First-principles data

We ran GGA-PBEsol on a neutral Ti self-interstitial in AlCuTi$_{6}$ (P$\bar{6}$m2) (24-atom cell, from the pure elements) and found that its defect formation energy is 2.07 eV.
We ran r²SCAN on the Co$_{2}$Ge$_{2}$Lu(100) surface (I4/mmm) (7.7 Å film) and found that its density of states within about 0.2 eV of the Fermi level is 0.730 states/eV per atom.
We ran GGA-PBEsol on Fe$_{5}$Ni$_{2}$Pt$_{3}$ (P4/mmm) and found that its largest spin moment on one atom is 2.838 μB.
We ran HSE on the BaS$_{4}$Ti(001) surface (C2/c) (11.1 Å film) (remark: doubtful: it includes the strain energy of another functional's geometry) and found that its surface energy is 0.24 J/m2.